Simulation summary

MgZnGa (P-6m2), Li substituting for Zn, 1 in 12 by hybrid DFT (HSE06) => density of states within about 0.4 eV of the Fermi level 0.265 states/eV per atom